compound, symmetry, functional, result
orthorhombic Ga₃SbSe₂Br₂, No. 44, HSE06, energy relative to competing phases 28 meV atom⁻¹
trigonal Mg₃Ti₅C₂O₄, No. 156, r²SCAN, energy relative to competing phases 32 meV atom⁻¹
tetragonal SrO₂ (strontium dioxide), No. 139, r²SCAN+rVV10, energy relative to competing phases -113 meV atom⁻¹
rhombohedral Li₆MgO₄, No. 166, r²SCAN, energy relative to competing phases 20 meV atom⁻¹
monoclinic Lu₃Ag₂AuO₆, No. 12, r²SCAN, energy relative to competing phases 18 meV atom⁻¹
rhombohedral GaSeBr, No. 160, HSE06+D3, energy relative to competing phases 13 meV atom⁻¹
orthorhombic InBF₄ (indium(I) tetrafluoroborate), No. 60, r²SCAN+rVV10, energy relative to competing phases 14 meV atom⁻¹
AlPO4, I-43d, r²SCAN+rVV10, energy relative to competing phases 27 meV atom⁻¹
monoclinic Li₂GeSiO₅, No. 8, r²SCAN+rVV10, energy relative to competing phases 132 meV atom⁻¹
Sr3Cd6Sb4P2, C2/m, r²SCAN+rVV10, energy relative to competing phases 19 meV atom⁻¹
monoclinic Hg₂BOF₃, No. 8, r²SCAN+rVV10, energy relative to competing phases 1 meV atom⁻¹
tetragonal Sc₂Ir₅P₂, No. 123, r²SCAN, energy relative to competing phases -38 meV atom⁻¹; density of states at the Fermi level 0.33 per eV per atom
BeThN2, Cmc21, r²SCAN+rVV10, energy relative to competing phases 72 meV atom⁻¹
orthorhombic LiZr₂N₃, No. 71, r²SCAN, energy relative to competing phases -75 meV atom⁻¹
TlAgTe, P4/nmm, r²SCAN, energy relative to competing phases 8 meV atom⁻¹
trigonal CdIn₂Te₃, No. 156, r²SCAN+rVV10, energy relative to competing phases 68 meV atom⁻¹